With r2SCAN, we obtain for La2Ag2Zn3 (C2/m) an occupation n_5d per La atom of 2.7, a centroid of the occupied La 5d PDOS (EF = 0) of -1.81 eV, an occupation n_4f per La atom of 0.2, a centroid of the occupied La 4f PDOS (EF = 0) of -1.58 eV, an occupation n_4d per Ag atom of 9.8 and a centroid of the occupied Ag 4d PDOS (EF = 0) of -5.17 eV.
Calculations on TlCoPaSe3 (Cmcm) with r²SCAN+rVV10 yield an occupation n_5f per Pa atom of 1.8, a centroid of the occupied Pa 5f PDOS (EF = 0) of -1.60 eV, an occupation n_4p per Se atom of 4.4 and a centroid of the occupied Se 4p PDOS (EF = 0) of -3.73 eV.
Calculations on MnNi2Ir (I-4m2) with r2SCAN yield an occupation n_3d per Mn atom of 5.6, a centroid of the occupied Mn 3d PDOS (EF = 0) of -2.90 eV, an occupation n_3d per Ni atom of 8.8, a centroid of the occupied Ni 3d PDOS (EF = 0) of -2.10 eV, an occupation n_5d per Ir atom of 8.1 and a centroid of the occupied Ir 5d PDOS (EF = 0) of -3.43 eV.
With r2SCAN, we obtain for Rh2Pd3Pt3 (Immm) an occupation n_4d per Rh atom of 8.1, a centroid of the occupied Rh 4d PDOS (EF = 0) of -2.80 eV, an occupation n_4d per Pd atom of 9.2, a centroid of the occupied Pd 4d PDOS (EF = 0) of -2.97 eV, an occupation n_5d per Pt atom of 8.9 and a centroid of the occupied Pt 5d PDOS (EF = 0) of -3.23 eV.
Calculations on Ti4FeSb2 (I4/mcm) with r2SCAN yield an occupation n_3d per Ti atom of 3.0, a centroid of the occupied Ti 3d PDOS (EF = 0) of -1.66 eV, an occupation n_3d per Fe atom of 6.8, a centroid of the occupied Fe 3d PDOS (EF = 0) of -2.45 eV, an occupation n_5s per Sb atom of 1.6 and a centroid of the occupied Sb 5s PDOS (EF = 0) of -9.83 eV.
Calculations on Hf2TiZn (P4/mmm) with r2SCAN yield an occupation n_5d per Hf atom of 3.3, a centroid of the occupied Hf 5d PDOS (EF = 0) of -1.55 eV, an occupation n_3d per Ti atom of 2.8, a centroid of the occupied Ti 3d PDOS (EF = 0) of -1.12 eV, an occupation n_3d per Zn atom of 9.9 and a centroid of the occupied Zn 3d PDOS (EF = 0) of -7.21 eV.
Calculations on Ag2UBr6 (R-3) with r²SCAN+U yield an occupation n_4d per Ag atom of 9.9, an occupied Ag 4d band centre relative to the VBM of -2.19 eV, an occupation n_6d per U atom of 2.2, an occupation n_5f per U atom of 2.8, an occupied U 5f band centre relative to the VBM of -0.86 eV and an occupation n_4p per Br atom of 5.3.
Calculations on PtBi2Te (R-3m) with r²SCAN+rVV10 yield an occupation n_5d per Pt atom of 9.1, a centroid of the occupied Pt 5d PDOS (EF = 0) of -3.24 eV, an occupation n_6s per Bi atom of 1.9, a centroid of the occupied Bi 6s PDOS (EF = 0) of -10.98 eV, an occupation n_6p per Bi atom of 2.9 and a centroid of the occupied Bi 6p PDOS (EF = 0) of -3.51 eV.
With r2SCAN, we obtain for K2Mg(NH2)4 (P21/c) an occupation n_3p per K atom of 6.0, an occupied K 3p band centre relative to the VBM of -12.81 eV, an occupation n_2p per N atom of 4.6, an occupied N 2p band centre relative to the VBM of -2.67 eV, an occupation n_1s per H atom of 0.4 and an occupied H 1s band centre relative to the VBM of -5.67 eV.
Calculations on Fr2NaPuI6 (Fm-3m) with r²SCAN+U yield an occupation n_6d per Pu atom of 2.1, an occupation n_5f per Pu atom of 5.3, an occupied Pu 5f band centre relative to the VBM of -0.70 eV, an occupation n_5p per I atom of 5.5 and an occupied I 5p band centre relative to the VBM of -1.30 eV.
With r2SCAN, we obtain for BaAg8S5 (P21/m) an occupation n_4d per Ag atom of 9.8, an occupied Ag 4d band centre relative to the VBM of -4.21 eV, an occupation n_5p per Ba atom of 6.0, an occupied Ba 5p band centre relative to the VBM of -13.19 eV, an occupation n_3p per S atom of 5.0 and an occupied S 3p band centre relative to the VBM of -3.18 eV.
With r2SCAN, we obtain for Ni4ZnSn (C2/m) an occupation n_3d per Ni atom of 9.0, a centroid of the occupied Ni 3d PDOS (EF = 0) of -1.69 eV, an occupation n_3d per Zn atom of 9.9, a centroid of the occupied Zn 3d PDOS (EF = 0) of -7.54 eV, an occupation n_5s per Sn atom of 1.5 and a centroid of the occupied Sn 5s PDOS (EF = 0) of -8.77 eV.
Calculations on SrAu2Si2 (I4/mmm) with r2SCAN yield an occupation n_5d per Au atom of 9.6, a centroid of the occupied Au 5d PDOS (EF = 0) of -5.30 eV, an occupation n_3p per Si atom of 3.3 and a centroid of the occupied Si 3p PDOS (EF = 0) of -3.53 eV.
With r²SCAN+U, we obtain for Cu2VO3(PO4) (Cm) an occupation n_3d per Cu atom of 9.1, an occupied Cu 3d band centre relative to the VBM of -3.12 eV, an occupation n_3d per V atom of 2.9, an occupied V 3d band centre relative to the VBM of -3.50 eV, an occupation n_3p per P atom of 1.0 and an occupied P 3p band centre relative to the VBM of -5.26 eV.
Calculations on GdPa2O6 (Immm) with r2SCAN yield an occupation n_5d per Gd atom of 1.1, a centroid of the occupied Gd 5d PDOS (EF = 0) of -6.14 eV, an occupation n_4f per Gd atom of 7.1, a centroid of the occupied Gd 4f PDOS (EF = 0) of -5.52 eV, an occupation n_6d per Pa atom of 1.4 and a centroid of the occupied Pa 6d PDOS (EF = 0) of -6.74 eV.
Calculations on NaBa4B10O18BrF2 (P21/c) with r2SCAN yield an occupation n_5p per Ba atom of 5.9, an occupied Ba 5p band centre relative to the VBM of -10.41 eV, an occupation n_2p per B atom of 1.1, an occupied B 2p band centre relative to the VBM of -5.52 eV, an occupation n_2p per O atom of 5.0 and an occupied O 2p band centre relative to the VBM of -3.27 eV.
With r2SCAN, we obtain for Y8C5 (C2/m) an occupation n_4d per Y atom of 1.8, an occupation n_2p per C atom of 3.4 and a centroid of the occupied C 2p PDOS (EF = 0) of -1.78 eV.
With r²SCAN+rVV10, we obtain for BaLuAgSe3 (Cmcm) an occupation n_4d per Ag atom of 9.8, an occupied Ag 4d band centre relative to the VBM of -4.09 eV, an occupation n_5p per Ba atom of 6.0, an occupied Ba 5p band centre relative to the VBM of -12.98 eV, an occupation n_5d per Lu atom of 1.9 and an occupation n_4f per Lu atom of 14.
With r²SCAN+U, we obtain for Ba2NiTe4O10Cl2 (P-1) an occupation n_5p per Te atom of 1.9, an occupied Te 5p band centre relative to the VBM of -4.16 eV, an occupation n_3p per Cl atom of 5.7, an occupied Cl 3p band centre relative to the VBM of -1.56 eV, an occupation n_2p per O atom of 5.1 and an occupied O 2p band centre relative to the VBM of -2.58 eV.
With r2SCAN, we obtain for GaPO3Se (P1) an occupation n_2p per O atom of 4.9, an occupied O 2p band centre relative to the VBM of -4.12 eV, an occupation n_4p per Se atom of 4.4 and an occupied Se 4p band centre relative to the VBM of -1.46 eV.
Calculations on C12H9Br2NO2S (P-1) with r²SCAN+rVV10 yield an occupation n_2p per N atom of 3.8, an occupied N 2p band centre relative to the VBM of -5.59 eV, an occupation n_3p per S atom of 1.5, an occupied S 3p band centre relative to the VBM of -7.70 eV, an occupation n_4p per Br atom of 5.0 and an occupied Br 4p band centre relative to the VBM of -2.40 eV.
Calculations on Nb2V4C3S3 (C2/c) with r2SCAN yield an occupation n_3p per S atom of 4.6 and a centroid of the occupied S 3p PDOS (EF = 0) of -5.41 eV.
With r2SCAN, we obtain for Sr2Ag6Ga3 (R-3c) an occupation n_4d per Ag atom of 9.8, a centroid of the occupied Ag 4d PDOS (EF = 0) of -5.22 eV, an occupation n_4s per Ga atom of 1.3, a centroid of the occupied Ga 4s PDOS (EF = 0) of -6.67 eV, an occupation n_4p per Ga atom of 2.8 and a centroid of the occupied Ga 4p PDOS (EF = 0) of -2.96 eV.
With r2SCAN, we obtain for La5PdAu2 (Pbam) an occupation n_5d per La atom of 2.2, a centroid of the occupied La 5d PDOS (EF = 0) of -1.60 eV, an occupation n_4f per La atom of 0.1, a centroid of the occupied La 4f PDOS (EF = 0) of -1.70 eV, an occupation n_4d per Pd atom of 9.1 and a centroid of the occupied Pd 4d PDOS (EF = 0) of -4.03 eV.